Simulation summary

1. NH3 adsorbed on NH-precovered Mo(110) with 7.1 NH per nm², 1.12 nm² surface supercell: rev-vdW-DF2 (remark: the layer rearranges into a lower form than its reference; the search may have missed a lower arrangement of the layer) net Bader charge on the adsorbate 0.01 e, work function change on adsorption -0.48 eV, highest harmonic wavenumber of the adsorbate 3406 cm-1
2. In-Ga-Zn oxide (amorphous, 2:1:1 metal atomic ratio), H atom (of a hydroxyl; nearest O at 1.007 and 1.64 Å; its O has Zn at 2.00 Å (which has 5 O), In at 2.18 Å (6 O), In at 2.25 Å (6 O)) at interstitial H (charge +1; as a hydroxyl; nearest metals Ga at 2.4 Å, In at 2.5 Å, Zn at 2.6 Å, In at 2.6 Å and Zn at 3.0 Å): HSE06 on r2SCAN geometries (remark: such values missed their lab check, which had only other elements; a learned potential made the glass) quadrupole coupling C_Q of ²H 0.175 MHz, field-gradient asymmetry η 0.05
3. an isolated pair of neutral Mg and P atoms, lowest electronic state found, head-on collision, by centre-of-mass energy: scalar-relativistic Hartree-Fock (remark: not checked against measurements) distance of closest approach (at 1 eV) 2.035 Å, distance of closest approach (at 3 eV) 1.830 Å, distance of closest approach (at 10 eV) 1.516 Å, distance of closest approach (at 30 eV) 1.154 Å, distance of closest approach (at 100 eV) 0.821 Å, distance of closest approach (at 300 eV) 0.599 Å
4. Ru(tmm)(CO) adsorbed on Ru/Si-terminated CsCl-type RuSi(110), tmm: trimethylenemethane: optB88-vdW//rev-vdW-DF2 (remark: the same calculation in rev-vdW-DF2 missed its lab check) formation energy (against Ru(s), CH4(g), H2O(g) and H2(g)) 5.05 eV
5. atomic nitrogen on hydrogen-terminated silicon (111) with one hydrogen per top-layer silicon atom, areal density of adsorbates: 0.87 nm⁻²: r2SCAN+rVV10 (remark: at best metastable, as a reacted form is lower in r2SCAN+rVV10; a bond of the surface opens; some Bader basins are ill defined) net Bader charge on the adsorbate -2.40 e
6. CH3CCH* → CH3CC* + H* on the Si-terminated CoSi2(111) surface: r2SCAN+rVV10//rev-vdW-DF2 (remark: not checked against measurements) reaction energy (each species adsorbed separately) 0.78 eV
7. In-Ga-Zn oxide (amorphous, 4:2:3 metal atomic ratio), O atom (neighbours Ga at 2.05 Å (which has 5 O), In at 2.08 Å (5 O), In at 2.14 Å (4 O); 2.84 Å from the defect) at an O vacancy (charge +1; the missing O was bonded to 3 In; nearest metals In at 1.9 Å, In at 2.2 Å, In at 2.3 Å, Ga at 3.0 Å and Zn at 3.1 Å): DFT-r2SCAN (remark: not checked against measurements; a learned potential made the glass; it may ionize in a larger cell; this form is never the stable one in HSE06) isotropic ¹⁷O hyperfine coupling -46.8 MHz, principal ¹⁷O hyperfine value (smallest in size) -36.6 MHz, principal ¹⁷O hyperfine value (middle in size) -36.8 MHz, principal ¹⁷O hyperfine value (largest in size) -67.2 MHz
8. amorphous SiO2 surface with an OH density of 4.1 nm⁻², reaction O-H* + RuCp2 → O-Ru(C5H5)* + CpH (RuCp2 = bis(cyclopentadienyl)ruthenium) at a full inhibitor layer of acetic acid (bound by AcOH + OH* → C2H3O2* + H2O; 3.4 per nm²), 10 Pa gas pressure, 1.45 nm² cell: transition-state theory on ωB97M-V//r2SCAN+rVV10 (remark: not checked against measurements; an unconfirmed saddle; one patch of a glass that a learned potential made; the separated products may be too high; the slab has a lower form; with estimated vibrations) log10 of the net rate per site in s⁻¹, ignoring competing reactions (150 °C) -34.3, log10 of the net rate per site in s⁻¹, ignoring competing reactions (250 °C) -27.9, log10 of the net rate per site in s⁻¹, ignoring competing reactions (350 °C) -23.5
9. bare RuAl (110) substrate, S atom (bonded to C, and to Ru and Al of the surface) of intact adsorbed COS, adsorbed at an areal density of 1.00/nm²: r2SCAN on r2SCAN+rVV10 geometries (remark: at best metastable, as a reacted form is lower) Bader charge of S (ground state) -0.44 e, Bader charge of S (with the core hole, counting its charge) -0.38 e, adsorbate's gain of Bader electrons with the core hole (which overstates the charge transfer) 0.78
10. free-standing HfO2 slab (parent phase: monoclinic P21/c, orientation: (-101), cation layers: 8), 3 O replaced by 2 F apiece on each surface per 35 Å² cell: r2SCAN+rVV10 (remark: not checked against measurements) surface stress along the cell's 5.18 Å edge (positive if tensile) -1.34 N/m, surface stress perpendicular to the cell's 5.18 Å edge (positive if tensile) -1.16 N/m, magnitude of the shear surface stress along the cell's 5.18 Å edge 0.01 N/m
11. clean (100) surface of TiN, reaction [C4H12NSi]* + Mo(NMe2)4 → NMe2* + [C4H12NSi]Mo(NMe2)3* (Mo(NMe2)4 = tetrakis(dimethylamido)molybdenum) at a full inhibitor layer of bis(dimethylamino)dimethylsilane (bound by SiMe2(NMe2)2 → SiC4H12N* + C2H6N*; 1.1 per nm²), less one molecule per cell,, 1.78 nm² surface unit cell: rev-vdW-DF2//r2SCAN+rVV10 (remark: not checked against measurements; from a constrained structure, not a true saddle) transition-state energy (relative to the separated reactants) 3.18 eV, activation barrier (from the adsorbed state) 5.74 eV
12. hydrogen transfer from adsorbed CH3NH2 to the Si-terminated TiSi(210) surface (b < c < a setting) to form adsorbed CH2NH2: harmonic transition-state theory on rev-vdW-DF2 (remark: this method missed its lab check on barriers) log10 of the forward rate constant in s⁻¹ (200 °C) 0.9, log10 of the forward rate constant in s⁻¹ (300 °C) 2.9, log10 of the forward rate constant in s⁻¹ (400 °C) 4.3, log10 of the backward rate constant in s⁻¹ (300 °C, per site at unit coverages) 8.1, log10 of the reaction probability per collision from the gas (300 °C) -2.2
13. beta-Ga2O3, complex of aluminum incorporated on the gallium sublattice and a gallium vacancy, charge -1, spin 1, on the Ga site with 4 O at a mean 1.84 Å and the Ga site with 4 O at a mean 1.84 Å, about C2h symmetry, nucleus: Ga with 6 O at 1.92 to 2.09 Å, 1.97 Å from the atom with the most spin, mean of 4 alike: r2SCAN on HSE06 geometries quadrupole coupling eQVzz/h of ⁶⁹Ga 11.2 MHz, net spin on the atom (in its Voronoi cell) -0.007 electrons
14. OH-terminated amorphous InGaZnO4 (6.9 OH nm⁻²), intact adsorbed InCp, adsorbed at an areal density of 0.86/nm²: r2SCAN on r2SCAN+rVV10 geometries (remark: one small patch, and a learned potential made the glass; the surface is metastable, as it has a lower form; partly dissociated, with a bond stretched by over 18%) shift of the vacuum level by the adsorbate (relative to the adsorbate-free surface) -0.18 eV
15. cation–anion codoped Pca2₁ HfO2 (Gd on 3.12% of cation sites, F on 1.56% of anion sites), unstressed, one Hf31GdO63F special quasi-random structure, single-domain, long axis labelled 1, positive 3 along the polarization relative to the fluorite parent phase: r2SCAN+rVV10 (remark: not checked against measurements) elastic constant C11 402 GPa, elastic constant C22 411 GPa, elastic constant C33 399 GPa, elastic constant C23 134 GPa, elastic constant C13 118 GPa, elastic constant C12 157 GPa
16. NiSi [#62], vacancy-mediated magnesium diffusion, substitutional on the Si site, paired with a Si vacancy, b < a < c setting: optB86b-vdW on r2SCAN geometries (remark: the same calculation in r2SCAN missed its lab check; an upper bound) activation energy of diffusion at a fixed vacancy concentration 1.44 eV